Simulation summary

An O atom (bonded to 2 Ga and 2 Zn; 2.81 Å from the defect) at interstitial H (charge +1; as a hydroxyl; nearest metals Zn at 2.2 Å, Zn at 2.6 Å, Ga at 2.7 Å, Ga at 2.8 Å and In at 2.9 Å) in amorphous In-Ga-Zn oxide (In:Ga:Zn = 1:2:1) was studied in HSE06 on r²SCAN geometries (remark: such values missed their lab check; a learned potential made the glass), where its C_Q(¹⁷O) equals -2.62 MHz.